Simulation summary

Calculations on KBa<sub>3</sub>GeSe<sub>3</sub> (space group I-43m) with r2SCAN yield a net magnetization of 0.00 μ_B/atom. Calculations on YInO3 (space group P63cm) with r2SCAN yield a mass per unit volume of 5.97 g/cm3, an energy relative to competing phases of 4 meV/atom and an energy of cohesion of 5.87 eV per atom. Calculations on a neutral O vacancy in Mg<sub>3</sub>Ni<sub>4</sub>ScTi<sub>8</sub>O<sub>24</sub> (space group R-3) (O-rich limit) with r2SCAN yield a defect formation energy of 5.76 eV. With r2SCAN+U+rVV10, we obtain for CoTa2F12·2H2O (space group P-1) (remark: the magnetic order is undecided) a maximum local moment m<sub>max</sub> of 2.63 μB, a magnetisation μ<sub>0M</sub> of 0.14 T and a FM stabilisation energy against the most favourable competing order of -1 meV per magnetic atom. With r2SCAN, we obtain for TaPd<sub>3</sub> (space group Pmmn) a bulk modulus K of 229 GPa. With r2SCAN, we obtain for InNbO3 (space group R3m) an atomic volume of 13.7 Å3/atom. With r2SCAN, we obtain for TlBa<sub>3</sub>F<sub>9</sub> (space group R-3m) an atomic volume of 17.6 Å3/atom. With an estimate of Ce³⁺'s light (r2SCAN+U ΔSCF and a learned potential's force constants, scaled to measurement), we obtain for δ′-SrSiO3 (space group P21/c) a predicted energy of the 5d–4f luminescence of Ce³⁺ of 3.54 eV. With r2SCAN, we obtain for Sc<sub>2</sub>BiSb (space group P4/mmm) a mass per unit volume of 6.64 g/cm3, an energy relative to competing phases of 14 meV/atom, an energy of cohesion of 4.20 eV per atom and a DOS at E<sub>F</sub> of 0.16 per eV per atom. With r2SCAN, we obtain for the (0001) surface of Zr<sub>2</sub>Tl<sub>2</sub>N (space group P-3m1) a work function of 4.38 eV. With the study of a defect in DD-RSH-CAM (with r2SCAN's lattice and size correction), we obtain for H at an interstitial site in InAlO<sub>3</sub> (space group C2/m) a DD-RSH-CAM donor ionization energy of interstitial hydrogen (level below E<sub>C</sub>) of 0.20 eV, a DD-RSH-CAM acceptor ionisation energy of the defect, measured from the valence band edge of 5.85 eV, a DD-RSH-CAM depth of the defect's deepest level from the nearer band edge of 0.20 eV and a DD-RSH-CAM defect formation energy of the +1 hydrogen interstitial at the valence band edge (relative to gaseous H<sub>2</sub>) of -3.73 eV. Calculations on YPtSb (yttrium platinum antimonide) (space group F-43m) with r2SCAN yield a net magnetization of 0.00 μ_B/atom. With r2SCAN+rVV10, we obtain for CsNiGe<sub>2</sub>Te<sub>6</sub> (space group P312) a net magnetization of 0.00 μ_B/atom. With r2SCANh, we obtain for AlSn<sub>2</sub>NbO<sub>6</sub> (space group R3) a net magnetization of 0.00 μ_B/atom. With r2SCAN, we obtain for Fe<sub>4</sub>Pd<sub>4</sub>B (space group I4/mmm) a net magnetization of 1.44 μ_B/atom. With r2SCAN, we obtain for MgBe<sub>2</sub>(PO<sub>4</sub>)<sub>2</sub> (space group P2<sub>1</sub>/c) a calculated band gap of 6.69 eV.